First-principles data

Formula  Space group  System  Functional  Wavenumber of the lowest-lying optical phonon at the Brillouin zone centre (negative if imaginary) [cm-1]
Ca4La4IrRu  I4/mmm  -0.5% biaxial strain in the (001) plane  PET-OMat-S (machine-learned potential)  -34.47